Calculated properties

| Compound | Case | Functional | Remark | Result |
|---|---|---|---|---|
| amorphous InGaZnO_x (In/Ga/Zn molar ratio 5/1/6) | O atom (bonded to 1 In, 1 Ga and 2 Zn at 1.93 to 2.25 Å), melt-quench model no. 6, without defects | HSE06 on r2SCAN geometries | such values missed their lab check; a learned potential made the glass | nuclear quadrupole coupling constant C_Q of ¹⁷O -1.56 MHz |
| amorphous In-Ga-O with In:Ga = 1:5 | O atom (bonded to 1 In and 2 Ga at 1.82 to 2.11 Å), melt-quench model no. 7, without defects | DFT (r2SCAN) | such values missed their lab check; a learned potential made the glass | nuclear quadrupole coupling constant C_Q of ¹⁷O 6.06 MHz; electric-field-gradient (EFG) asymmetry η 0.19 |
| amorphous InGaZnO_x (In/Ga/Zn molar ratio 1/3/6) | O atom (bonded to 1 Ga and 2 Zn at 1.79 to 1.94 Å), melt-quench model no. 6, without defects | DFT (r2SCAN) | such values missed their lab check; a learned potential made the glass | nuclear quadrupole coupling constant C_Q of ¹⁷O -4.17 MHz; electric-field-gradient (EFG) asymmetry η 0.89 |
| amorphous Ga-Zn-O with Ga:Zn = 1:2 | O atom (bonded to 1 Ga and 2 Zn; 3.72 Å from the defect) at interstitial H (charge -1; as a hydroxyl; nearest metals Zn at 2.4 Å, Zn at 2.4 Å, Zn at 2.7 Å, Zn at 2.9 Å and Ga at 3.3 Å) | LAK on r2SCAN geometries | such values missed their lab check; a learned potential made the glass; metals trap two of the electrons, and in HSE06 such forms are almost never as stable as charge +1; includes a lasting rearrangement of the glass | nuclear quadrupole coupling constant C_Q of ¹⁷O 4.13 MHz |
| amorphous In-Zn-O with In:Zn = 2:1 | O atom (bonded to 3 In; 2.01 Å from the defect) at interstitial H (charge -1; as a hydroxyl; nearest metals Zn at 2.5 Å, Zn at 2.7 Å, In at 2.7 Å, In at 3.0 Å and In at 3.0 Å) | DFT (r2SCAN) | such values missed their lab check; a learned potential made the glass; the structure isn't a minimum in HSE06; it may ionize in a larger cell; metals trap two of the electrons, and in HSE06 such forms are almost never as stable as charge +1; includes a lasting rearrangement of the glass | nuclear quadrupole coupling constant C_Q of ¹⁷O 3.69 MHz; electric-field-gradient (EFG) asymmetry η 0.83 |
| amorphous InGaZnO_x (In/Ga/Zn molar ratio 2/1/3) | O atom (bonded to 4 In; 3.07 Å from the defect) at interstitial H (charge -1; as a hydroxyl; nearest metals Zn at 2.5 Å, Zn at 2.6 Å, Zn at 2.6 Å, Ga at 2.7 Å and In at 2.7 Å) | DFT (r2SCAN) | such values missed their lab check; a learned potential made the glass; it may ionize in a larger cell; metals trap two of the electrons, and in HSE06 such forms are almost never as stable as charge +1 | nuclear quadrupole coupling constant C_Q of ¹⁷O 2.59 MHz; electric-field-gradient (EFG) asymmetry η 0.54 |
| amorphous In-Ga-O with In:Ga = 3:1 | O atom (bonded to 2 In and 1 Ga at 1.85 to 2.25 Å), melt-quench model no. 5, without defects | HSE06 on r2SCAN geometries | such values missed their lab check; a learned potential made the glass | nuclear quadrupole coupling constant C_Q of ¹⁷O 5.11 MHz |
| amorphous InGaZnO_x (In/Ga/Zn molar ratio 2/3/1) | O atom (bonded to 1 Ga and 2 Zn; 2.52 Å from the defect) at interstitial H (charge -1; as a hydroxyl; nearest metals Zn at 2.3 Å, Zn at 2.4 Å, Ga at 2.5 Å, Ga at 2.6 Å and Zn at 2.7 Å) | HSE06 on r2SCAN geometries | such values missed their lab check; a learned potential made the glass; metals trap two of the electrons, and in HSE06 such forms are almost never as stable as charge +1 | nuclear quadrupole coupling constant C_Q of ¹⁷O 5.60 MHz |
| amorphous In-Zn-O with In:Zn = 1:5 | O atom (bonded to 1 In and 3 Zn; 3.86 Å from the defect) at interstitial H (charge +1; as a hydroxyl; nearest metals Zn at 2.4 Å, Zn at 2.5 Å, Zn at 2.5 Å, Zn at 2.6 Å and Zn at 2.6 Å) | HSE06 on r2SCAN geometries | such values missed their lab check; a learned potential made the glass; includes a lasting rearrangement of the glass | nuclear quadrupole coupling constant C_Q of ¹⁷O -1.95 MHz |
| In2O3 in the amorphous state | O atom (bonded to 4 In at 2.06 to 2.37 Å), melt-quench model no. 6, without defects | DFT (r2SCAN) | such values missed their lab check; a learned potential made the glass | nuclear quadrupole coupling constant C_Q of ¹⁷O 2.14 MHz; electric-field-gradient (EFG) asymmetry η 0.69 |
| amorphous Ga-Zn oxide (Ga:Zn = 2:1) | O atom (of a hydroxyl; neighbours Zn at 1.91 Å (which has 4 O), Ga at 2.03 Å (5 O); H at 0.974 Å; 0.97 Å from the defect) at interstitial H (charge +1; as a hydroxyl; nearest metals Zn at 2.4 Å, Zn at 2.5 Å, Ga at 2.6 Å, Zn at 2.7 Å and Ga at 3.0 Å) | DFT (r2SCAN) | such values missed their lab check; a learned potential made the glass; includes a lasting rearrangement of the glass; the sign means little, as η is near 1 | nuclear quadrupole coupling constant C_Q of ¹⁷O 5.95 MHz; electric-field-gradient (EFG) asymmetry η 0.80 |
| amorphous In-Ga-O with In:Ga = 2:1 | O atom (bonded to 2 In and 1 Ga; 2.83 Å from the defect) at an O vacancy (charge 0; the missing O was bonded to 1 In and 2 Ga; nearest metals In at 1.8 Å, Ga at 1.8 Å, Ga at 2.7 Å, Ga at 3.0 Å and In at 3.6 Å) | LAK on r2SCAN geometries | such values missed their lab check; a learned potential made the glass; the structure isn't a minimum in HSE06; it may ionize in a larger cell | nuclear quadrupole coupling constant C_Q of ¹⁷O 4.82 MHz |
| amorphous Ga-Zn-O with Ga:Zn = 5:1 | O atom (bonded to 3 Ga; 3.99 Å from the defect) (the lower in coupling of 2 such) at interstitial H (charge +1; as a hydroxyl; nearest metals Ga at 2.3 Å, Ga at 2.4 Å, Ga at 2.5 Å, Ga at 2.6 Å and Ga at 3.4 Å) | DFT (r2SCAN) | such values missed their lab check; a learned potential made the glass; includes a lasting rearrangement of the glass | nuclear quadrupole coupling constant C_Q of ¹⁷O 4.83 MHz; electric-field-gradient (EFG) asymmetry η 0.38 |
| amorphous Ga-Zn oxide (Ga:Zn = 1:1) | O atom (bonded to 1 Ga and 2 Zn at 1.81 to 2.01 Å), defect-free, quenched sample 4 | DFT (r2SCAN) | such values missed their lab check; a learned potential made the glass | nuclear quadrupole coupling constant C_Q of ¹⁷O 4.97 MHz; electric-field-gradient (EFG) asymmetry η 0.83 |
| amorphous In-Zn-O with In:Zn = 5:1 | O atom (bonded to 3 In; 3.70 Å from the defect) at interstitial H (charge +1; as a hydroxyl; nearest metals Zn at 2.4 Å, In at 2.7 Å, In at 2.8 Å, In at 3.0 Å and In at 3.5 Å) | LAK on r2SCAN geometries | such values missed their lab check; a learned potential made the glass | nuclear quadrupole coupling constant C_Q of ¹⁷O 4.18 MHz |
| amorphous In-Zn oxide (In:Zn = 1:2) | O atom (bonded to 2 In and 2 Zn; 2.85 Å from the defect) at an O vacancy holding one H (charge +1; as H on metal; the missing O was bonded to 5 Zn; nearest metals Zn at 1.9 Å, Zn at 2.0 Å, Zn at 2.1 Å, Zn at 2.4 Å and Zn at 2.5 Å) | DFT (r2SCAN) | such values missed their lab check; a learned potential made the glass | nuclear quadrupole coupling constant C_Q of ¹⁷O -1.72 MHz; electric-field-gradient (EFG) asymmetry η 0.77 |
| amorphous In-Ga-O with In:Ga = 1:2 | O atom (bonded to 2 In and 1 Ga at 1.91 to 2.16 Å), melt-quench model no. 5, without defects | HSE06 on r2SCAN geometries | such values missed their lab check; a learned potential made the glass | nuclear quadrupole coupling constant C_Q of ¹⁷O 6.16 MHz |
| amorphous In-Ga-Zn oxide (In:Ga:Zn = 3:2:1) | O atom (bonded to 1 In, 2 Ga and 1 Zn; 2.44 Å from the defect) at interstitial H (charge -1; as a hydroxyl; nearest metals Ga at 2.4 Å, In at 2.8 Å, Zn at 2.9 Å, Zn at 3.0 Å and Ga at 3.6 Å) | LAK on r2SCAN geometries | such values missed their lab check; a learned potential made the glass; it may ionize in a larger cell; metals trap two of the electrons, and in HSE06 such forms are almost never as stable as charge +1; includes a lasting rearrangement of the glass | nuclear quadrupole coupling constant C_Q of ¹⁷O 2.28 MHz |
| amorphous InGaZnO_x (In/Ga/Zn molar ratio 1/4/1) | O atom (bonded to 3 Ga; 2.85 Å from the defect) at interstitial H (charge -1; as H on metal; nearest metals Ga at 1.5 Å, Ga at 2.6 Å, Ga at 2.6 Å, In at 2.9 Å and Zn at 3.2 Å) | LAK on r2SCAN geometries | such values missed their lab check; a learned potential made the glass; usually not the lowest form at this charge; includes a lasting rearrangement of the glass; the sign means little, as η is near 1 | nuclear quadrupole coupling constant C_Q of ¹⁷O 4.55 MHz |
| Ga2O3 in the amorphous state | O atom (neighbours Ga at 1.82 Å (which has 4 O), Ga at 1.86 Å (4 O), Ga at 1.95 Å (6 O); 3.97 Å from the defect) at interstitial H (charge -1; as H on metal; nearest metals Ga at 1.5 Å, Ga at 2.5 Å, Ga at 2.8 Å, Ga at 3.2 Å and Ga at 3.4 Å) | LAK on r2SCAN geometries | such values missed their lab check; a learned potential made the glass; usually not the lowest form at this charge | nuclear quadrupole coupling constant C_Q of ¹⁷O 5.30 MHz; electric-field-gradient (EFG) asymmetry η 0.38 |
| amorphous Ga-Zn-O with Ga:Zn = 1:5 | O atom (bonded to 1 Ga and 3 Zn; 3.01 Å from the defect) at an O vacancy with one H 2.3 Å away (charge -1; as H on metal; the missing O was bonded to 1 Ga and 3 Zn; the metals nearest to the vacant site are Zn at 1.3 Å, Ga at 1.5 Å, Zn at 2.0 Å, Zn at 2.4 Å and Zn at 3.5 Å) | LAK on r2SCAN geometries | such values missed their lab check; a learned potential made the glass; metals trap two of the electrons, and in HSE06 such forms are almost never as stable as charge +1 | nuclear quadrupole coupling constant C_Q of ¹⁷O 2.32 MHz |
| low-density a-InGaZnO4 (ρ = 5.53 g/cm³) | O atom (bonded to 3 In; 2.94 Å from the defect) at an O vacancy holding two H (charge 0; as two H on metals; the missing O was bonded to 3 In and 1 Ga; nearest metals Ga at 1.9 Å, In at 2.3 Å, In at 2.4 Å, In at 2.8 Å and Zn at 3.3 Å) | HSE06 on r2SCAN geometries | such values missed their lab check; a learned potential made the glass; includes a lasting rearrangement of the glass | nuclear quadrupole coupling constant C_Q of ¹⁷O 5.81 MHz |
| amorphous InGaZnO_x (In/Ga/Zn molar ratio 2/1/2) | O atom (bonded to 2 Ga and 1 Zn; 3.82 Å from the defect) at interstitial H (charge +1; as a hydroxyl; nearest metals Zn at 2.5 Å, In at 2.7 Å, Zn at 2.7 Å, In at 2.8 Å and In at 3.5 Å) | HSE06 on r2SCAN geometries | such values missed their lab check; a learned potential made the glass; includes a lasting rearrangement of the glass | nuclear quadrupole coupling constant C_Q of ¹⁷O 4.98 MHz |
| amorphous InGaZnO_x (In/Ga/Zn molar ratio 1/3/2) | O atom (bonded to 1 In, 1 Ga and 2 Zn; 3.07 Å from the defect) at an O vacancy holding one H (charge +1; as H on metal; the missing O was bonded to 2 In and 1 Ga; nearest metals In at 1.9 Å, In at 2.1 Å, Ga at 2.8 Å, Zn at 3.3 Å and Ga at 3.4 Å) | LAK on r2SCAN geometries | such values missed their lab check; a learned potential made the glass; the sign means little, as η is near 1 | nuclear quadrupole coupling constant C_Q of ¹⁷O -2.95 MHz |
| amorphous In-Zn-O with In:Zn = 1:3 | O atom (bonded to 2 In and 2 Zn; 2.77 Å from the defect) at an O vacancy (charge +2; the missing O was bonded to 1 In and 4 Zn; nearest metals Zn at 2.0 Å, Zn at 2.1 Å, Zn at 2.3 Å, In at 2.4 Å and Zn at 3.0 Å) | DFT (r2SCAN) | such values missed their lab check; a learned potential made the glass; includes a lasting rearrangement of the glass | nuclear quadrupole coupling constant C_Q of ¹⁷O 2.80 MHz; electric-field-gradient (EFG) asymmetry η 0.53 |
| amorphous In-Ga-Zn oxide (In:Ga:Zn = 1:1:2) | O atom (bonded to 1 In, 1 Ga and 2 Zn; 2.49 Å from the defect) at interstitial H (charge -1; as H on metal; nearest metals Ga at 1.7 Å, Zn at 1.8 Å, Zn at 2.3 Å, Ga at 2.4 Å and Ga at 3.5 Å) | DFT (r2SCAN) | such values missed their lab check; a learned potential made the glass; usually not the lowest form at this charge; the sign means little, as η is near 1 | nuclear quadrupole coupling constant C_Q of ¹⁷O 2.12 MHz; electric-field-gradient (EFG) asymmetry η 0.96 |
| amorphous InGaZnO_x (In/Ga/Zn molar ratio 4/1/1) | O atom (bonded to 3 In and 1 Ga; 2.87 Å from the defect) at an O vacancy (charge +2; the missing O was bonded to 3 In and 1 Ga; nearest metals Ga at 2.3 Å, In at 2.6 Å, In at 2.6 Å, In at 2.6 Å and Zn at 2.7 Å) | LAK on r2SCAN geometries | such values missed their lab check; a learned potential made the glass; the sign means little, as η is near 1 | nuclear quadrupole coupling constant C_Q of ¹⁷O -1.56 MHz |
| amorphous InGaZnO_x (In/Ga/Zn molar ratio 3/1/1) | O atom (bonded to 1 In, 1 Ga and 2 Zn; 2.54 Å from the defect) at an O vacancy with one H 3.9 Å away (charge +1; as H on metal; the missing O was bonded to 1 In and 3 Zn; the metals nearest to the vacant site are Zn at 2.0 Å, Zn at 2.1 Å, Zn at 2.4 Å, In at 2.5 Å and In at 3.0 Å) | HSE06 on r2SCAN geometries | such values missed their lab check; a learned potential made the glass | nuclear quadrupole coupling constant C_Q of ¹⁷O -3.17 MHz |
| amorphous In-Ga-Zn oxide (In:Ga:Zn = 10:1:1) | O atom (bonded to 3 In and 1 Zn; 3.02 Å from the defect) at an O vacancy holding two H (charge 0; as two H on metals; the missing O was bonded to 2 Ga and 1 Zn; nearest metals Ga at 1.6 Å, Ga at 2.1 Å, Zn at 2.1 Å, Ga at 3.2 Å and In at 3.5 Å) | HSE06 on r2SCAN geometries | such values missed their lab check; a learned potential made the glass; includes a lasting rearrangement of the glass | nuclear quadrupole coupling constant C_Q of ¹⁷O 2.95 MHz |